Calculated properties

compound  symmetry  case  theory  calculated band gap [eV]
Ga₇OsTa₈F₄₈  P1, #1  -  HSE  2.85
Ga₂SnTe  I4̄2d, #122  -  HSE  0.68
Cu₂CrSe₄  P4̄2m, #111  start: HSE06  GW (G0W0 from HSE06)  0.84
Ba₃ScBi₃  Cmce, #64  -  HSEsol  1.19